Computed values

Sn6SiC [P3m1, trigonal]
functional: HSE06
cell volume per atom: 28.1 A^3/atom

Cr2Ru [Fd-3m]
functional: revTPSS
average DOS within approximately ±0.4 eV of the Fermi level: 0.818 states/eV per atom

MnP-type tungsten monophosphide [Pnma, orthorhombic], ε_biax = +4.5% in the (001) plane
functional: r²SCAN
remark: without LO-TO splitting
top zone-centre optical mode: 406 1/cm

Zr-V-Ru compound ZrVRu2 [P4/mmm, tetragonal]
functional: PBEsol+SOC
magnetization M: 0.16 μ_B/atom

CaLuS2 [P63/mmc]
functional: PBEsol
cell volume per atom: 20.4 A^3/atom

1T-platinum disulphide, ε_biax = +1.5% in the (10-10) plane
functional: rVV10
calculated E_gap: 0.36 eV
experimental value: unstrained PtS2 (P-3m1): band gap = 0.95 eV (layer-type structure)

WGeSi [C2/c, monoclinic]
functional: r2SCAN+SOC
cell volume per atom: 14.2 A^3/atom

pyrite platinum dinitride, uniaxial [001] strain of +0.75%
functional: PBEsol
E_strained − E_unstrained: 1.191 meV/atom
uniaxial stress (tension positive): 5.466 GPa

magnesium gallium aluminum oxide (Mg2Ga3AlO8) [R3m, rhombohedral], ε_biax = -2.25% in the (0001) plane
functional: HSE06
calculated smallest direct gap: 5.180 eV

cesium thallium indium iodide (CsTlIn2I4) [P2/m, monoclinic], uniaxial [010] strain of -0.5%
functional: SCAN0
calculated E_gap: 3.48 eV

barium tungsten fluoride (BaWF6) [Fm-3m, cubic], uniaxial [001] strain of -1%
functional: PBEsol
cell volume per atom: 23.0 A^3/atom

K4Na2PAs [P-6m2, hexagonal]
functional: WC
calculated smallest direct gap: 0.306 eV

tantalum rhodium germanide (TaRhGe) [F-43m, cubic]
functional: QSGW
calculated smallest direct gap: 2.180 eV

SiGe5 [P63mc]
functional: PBEsol
ΔEf: 0.02 eV atom⁻¹

MgZr2Au3 [P4/mmm]
functional: PET-OMAD-S (machine-learned potential)
cell volume per atom: 18.3 A^3/atom

vanadium iron fluoride (VFeF6) [R-3, rhombohedral]
functional: r²SCAN
remark: doubtful: the run may have ended in a false, metastable or unconverged electronic or spin state
wavenumber of the lowest-lying optical phonon at the Brillouin zone centre (negative if imaginary): -61.88 1/cm

scandium palladium sulfide (ScPd5S) [P4/mmm, tetragonal]
functional: SevenNet-l3i5 (machine-learned potential)
single-crystal elastic constant C44: 32.07 GPa
isotropic Poisson ratio (VRH): 0.372
polycrystalline longitudinal sound velocity: 4.691 km/s
aggregate shear-wave velocity VS: 2.120 km/s
θD from elastic constants: 282.0 K

Au-In compound Au3In [Pm-3m, cubic]
functional: SG4
wavenumber of the lowest-lying optical phonon at the Brillouin zone centre (negative if imaginary): 59.07 1/cm

ordered Ga0.5Al0.5O [R-3m, rhombohedral], uniaxial [1-100] strain of +2.4%
functional: rev-vdW-DF2
average DOS within approximately ±0.2 eV of the Fermi level: 0.049 states/eV per atom
E_strained − E_unstrained: 5.265 meV/atom
uniaxial stress (tension positive): 6.318 GPa

MgPbSe2 [P-3m1]
functional: PBEsol on HSE06 bands + spin-orbit coupling
mean mobility of electrons over crystal directions at 300 K: 60.49 cm² V⁻¹ s⁻¹
300 K electron mobility parallel to the basal plane: 41.78 cm² V⁻¹ s⁻¹
μe,∥c (300 K): 97.90 cm² V⁻¹ s⁻¹
directionally averaged hole mobility at 300 K: 128.3 cm² V⁻¹ s⁻¹
μh,ab (300 K): 94.84 cm² V⁻¹ s⁻¹
out-of-plane (c-axis) hole mobility at 300 K: 195.2 cm² V⁻¹ s⁻¹

KSbTe2 [R3m]
functional: OFR2
hole effective mass (harmonic mean over directions): 0.811 mₑ

Ca2Zn2SiAl [P-6m2, hexagonal]
functional: HSE06
remark: doubtful: it relaxed to a cell whose proportions differ from the given one's by over 8%
ΔEf: -0.31 eV atom⁻¹

hafnium tin sulfide (HfSnS4) [P-3m1, trigonal]
functional: HSE06+D3(BJ)
calculated smallest direct gap: 2.556 eV

calcium zinc oxide (Ca2ZnO3) [P-3m1, trigonal]
functional: LDA
cell volume per atom: 11.7 A^3/atom

niobium vanadium oxide (NbVO5) [Ama2, orthorhombic]
functional: r²SCAN
ΔEf: -2.63 eV atom⁻¹

Ru4GeSi [P4/mmm]
functional: r2SCAN-L
ΔEf: 0.07 eV atom⁻¹

Mg3Cd3Se5Te [P3m1], -2.4% uniaxial strain along [0001]
functional: HSE06
remark: without LO-TO splitting
top zone-centre optical mode: 313 1/cm

tin silicide (SnSi2) [Imma, orthorhombic]
functional: rSCAN
average DOS within approximately ±0.2 eV of the Fermi level: 0.078 states/eV per atom

calcium magnesium germanide (CaMg3Ge8) [R-3m, rhombohedral]
functional: r²SCAN
cell volume per atom: 21.6 A^3/atom

LuInO2F2 [Pc, monoclinic]
functional: r²SCAN
ΔEf: -3.19 eV atom⁻¹

Hg2Ge2P3Sb [C2, monoclinic], at the lattice parameters of Hg2Ge2P3As
functional: PBEsol
wavenumber of the lowest-lying optical phonon at the Brillouin zone centre (negative if imaginary): 25.77 1/cm

tungsten titanium molybdenum telluride (WTiMo2Te8) [Pmm2, orthorhombic]
functional: r2SCAN+rVV10
maximum distance from W to its first-shell neighbors: 2.730 Å